According to r²SCAN, SrCd2O3 (strontium cadmium oxide) (space group C2/m) has a mean atomic volume of 14.2 Å^3/atom.
According to r²SCAN, Be2O(CN2) (space group P-4m2) has a shear elastic modulus of 49 GPa and an elastic modulus of 134 GPa.
According to r²SCAN, YIn4N5 (yttrium indium nitride) (space group R3m) has a magnetic moment per atom of 0.00 μ_B/atom.
At the r2SCAN+rVV10 level, ErYO2(SeO4) (space group Cc) shows a mean atomic volume of 12.7 Å^3/atom.
According to r2SCAN+rVV10, CsScO2 (cesium scandium oxide) (space group I-42d) has a magnetic moment per atom of 0.00 μ_B/atom.
At the r2SCAN+rVV10 level, TaNb2Te5 (tantalum niobium telluride) (space group C2221) (remark: the magnetic order is undecided) shows a magnetic moment per atom of 0.00 μ_B/atom.
At the PBEsol+DMFT at 600 K with a fixed double counting, paramagnetic level, intermetallic Ni4Pd3Cu (space group P4mm) shows a DFT+DMFT mass enhancement factor of 2.06, a Sommerfeld coefficient γ per formula unit from DMFT of 73.9 mJ/(mol K²) and a maximum single-axis long-lived local moment of the paramagnetic phase from DMFT of 0.50 μ_B.
According to optB86b-vdW, intermetallic CuBi (space group P21/c) has a ΔHf of 0.08 eV atom⁻¹.
According to HSE, CsSrFe3O6 (cesium strontium iron oxide) (space group P21) has a computed Eg of 4.21 eV.
According to r²SCAN, FeN (iron nitride) (space group P42/mmc) has a ρ of 5.62 g/cm³, a decomposition energy ΔEd (compound minus competing phases) of 263 meV atom⁻¹, a cohesive energy of 4.61 eV atom⁻¹ and a Fermi-level density of states of 0.47 per eV per atom.
At the r²SCAN level, Al2MoO6 (space group I41/amd) shows a magnetic moment per atom of 0.00 μ_B/atom.
At the r²SCAN level, BaNiC (space group P-3m1) shows a highest magnetic moment on any atom of 0.68 μ_B, a Js of 0.00 T, a magnitude of the spin polarisation P at the Fermi energy of 0.00 % and an energy by which FM order is favored over the best competing order of -5 meV per magnetic atom.
According to r²SCAN, the (10-10) surface of Ti2AlC MAX phase (space group P63/mmc) has a surface energy γ of 2.08 J/m^2.
According to r²SCAN, CrCo3P2 (chromium cobalt phosphide) (space group P21/m) has a ΔHf of -0.51 eV atom⁻¹.
At the r2SCAN+rVV10 level, Co2Sb2Se5 (space group P21/m) shows a magnetic moment per atom of 0.00 μ_B/atom.
According to r2SCAN+U, ZnFeInO4 (zinc iron indium oxide) (space group P21/c) has a ρ of 5.99 g/cm³ and a decomposition energy ΔEd (compound minus competing phases) of -1 meV atom⁻¹.